At the r2SCAN+rVV10 level, a freestanding HfO2 membrane with (101) faces and 5 cation layers, derived from the tetragonal P42/nmc polymorph (Miller indices referred to a 3.6 × 3.6 × 5.2 Å cell, 1 H2O adsorbed per 45 Å² surface cell on each side) (remark: not checked against measurements; sensitive to the arrangement of H) shows an absolute value of the vacuum-level discontinuity across the film of 0.02 eV and an ionisation potential shift relative to the clean slab (measured from the bulk valence band maximum, averaged over the two faces) of -0.45 eV.

According to HSE06 on r2SCAN+rVV10 geometries, a freestanding ZrO2 membrane with (101) faces and 2 cation layers, derived from the tetragonal P42/nmc polymorph (Miller indices referred to a 3.6 × 3.6 × 5.2 Å cell, 4 H2O adsorbed per 45 Å² surface cell on each side) (remark: not checked against measurements; sensitive to the arrangement of H) has an absolute value of the vacuum-level discontinuity across the film of 0.00 eV and an ionisation potential shift relative to the clean slab (measured from the bulk valence band maximum, averaged over the two faces) of -1.58 eV.

According to LDA on r2SCAN+rVV10 geometries, a free-standing (211) film of 5 cation layers cut from antipolar orthorhombic (Pbca) Hf0.5Zr0.5O2 (indexed on a 10.0 × 5.2 × 5.1 Å cell, Hf and Zr in alternate planes, with 8 H2O taken up on each face per 90 Å² cell) (remark: not checked against measurements; some molecules are loosely bound and turn easily; sensitive to the arrangement of H) has an absolute value of the vacuum-level discontinuity across the film of 0.18 eV.

According to PBEsol on r2SCAN+rVV10 geometries, a freestanding (110)-oriented rutile GeO2 (P42/mnm) film 4 cation layers thick (2 by 1 cell, each surface having taken up 2 H2O for every 36 Å²) (remark: not checked against measurements; sensitive to the arrangement of H) has an absolute value of the vacuum-level discontinuity across the film of 0.00 eV.

At the r2SCAN+rVV10 level, the 8-cation-layer unsupported (100) slab of anatase TiO2 (space group I41/amd) ((2×1) surface cell, 4 × (O → NH) substitution per face per 72 Å²) (remark: not checked against measurements; sensitive to the arrangement of H) shows an absolute value of the vacuum-level discontinuity across the film of 0.00 eV and an ionisation potential shift relative to the clean slab (measured from the bulk valence band maximum, averaged over the two faces) of -0.76 eV.